When ordered CdSe₀.₈S₀.₂ (space group P3m1) is calculated with r2SCAN+rVV10 and r2SCAN, the maximum TSM electromechanical coupling k² is 3.9 %, the thin-film piezo coefficient e31f (max.) is 0.37 C/m2 and the maximum energy harvesting figure of merit is 1.6 GPa.
We ran r2SCAN+rVV10 and r2SCAN on ordered ZrSe₁.₅S₁.₅ (space group Pm) and found that its maximum TSM electromechanical coupling k² is 0.1 %, its thin-film piezo coefficient e31f (max.) is 0.07 C/m2 and its maximum energy harvesting figure of merit is 0.03 GPa.
We ran r2SCAN+rVV10 and r2SCAN on Mg2HgZnSe4 (space group I-42m) and found that its maximum TSM electromechanical coupling k² is 2.2 %, its thin-film piezo coefficient e31f (max.) is 0.25 C/m2 and its maximum energy harvesting figure of merit is 0.7 GPa.
We ran r2SCAN+rVV10 and r2SCAN on hexagonal BaBr2 (space group P-62m) and found that its maximum TSM electromechanical coupling k² is 13.7 %, its thin-film piezo coefficient e31f (max.) is 0.62 C/m2 and its maximum energy harvesting figure of merit is 4.5 GPa.
When ordered CdSe₀.₅S₀.₅ (space group I4̄2d) is calculated with r2SCAN+rVV10 and r2SCAN, the maximum TSM electromechanical coupling k² is 3.8 %, the thin-film piezo coefficient e31f (max.) is 0.31 C/m2 and the maximum energy harvesting figure of merit is 1.2 GPa.
When LaInTeO6 (space group P312) is calculated with r²SCAN, the maximum TSM electromechanical coupling k² is 1.4 %, the thin-film piezo coefficient e31f (max.) is 0.50 C/m2 and the maximum energy harvesting figure of merit is 2.1 GPa.
When alpha-PtO₂ (space group P6₃mc) is calculated with r2SCAN+rVV10 and r2SCAN, the maximum TSM electromechanical coupling k² is 0.5 %, the thin-film piezo coefficient e31f (max.) is 0.13 C/m2 and the maximum energy harvesting figure of merit is 0.24 GPa.
When CaLaPTe (space group R3m) is calculated with r2SCAN+rVV10 and r2SCAN, the maximum TSM electromechanical coupling k² is 0.5 %, the thin-film piezo coefficient e31f (max.) is 0.21 C/m2 and the maximum energy harvesting figure of merit is 0.29 GPa.
When chalcopyrite MgSiAs₂ is calculated with r²SCAN, the maximum TSM electromechanical coupling k² is 0.5 %, the thin-film piezo coefficient e31f (max.) is 0.18 C/m2 and the maximum energy harvesting figure of merit is 0.3 GPa.
We ran r2SCAN+U and HSE06 on SrFeRhO₆ (space group P312) and found that its maximum TSM electromechanical coupling k² is 0.5 %, its thin-film piezo coefficient e31f (max.) is 0.32 C/m2 and its maximum energy harvesting figure of merit is 0.55 GPa.
When Cu₂GeS₃ (space group Cmc2₁) is calculated with r²SCAN, the maximum TSM electromechanical coupling k² is 0.4 %, the thin-film piezo coefficient e31f (max.) is 0.17 C/m2 and the maximum energy harvesting figure of merit is 0.27 GPa.
We ran r²SCAN on AuSiP (space group R3m) and found that its maximum TSM electromechanical coupling k² is 0.2 %, its thin-film piezo coefficient e31f (max.) is 0.12 C/m2 and its maximum energy harvesting figure of merit is 0.12 GPa.
We ran r²SCAN on Cu₂C₅NH₄SBr (space group Pc) and found that its maximum TSM electromechanical coupling k² is 1.6 %, its thin-film piezo coefficient e31f (max.) is 0.19 C/m2 and its maximum energy harvesting figure of merit is 0.81 GPa.
When Pr4NS3Cl3 (space group P63mc) is calculated with r²SCAN, the maximum TSM electromechanical coupling k² is 0.5 %, the thin-film piezo coefficient e31f (max.) is 0.16 C/m2 and the maximum energy harvesting figure of merit is 0.21 GPa.
We ran r2SCAN+U and HSE06 on Ca₂NiMnO₆ (space group P312) and found that its maximum TSM electromechanical coupling k² is 0.3 %, its thin-film piezo coefficient e31f (max.) is 0.22 C/m2 and its maximum energy harvesting figure of merit is 0.69 GPa.
When Ca2Mg2GeSi (space group P4mm) is calculated with r²SCAN, the maximum TSM electromechanical coupling k² is 0.0 %, the thin-film piezo coefficient e31f (max.) is 0.01 C/m2 and the maximum energy harvesting figure of merit is 0 GPa.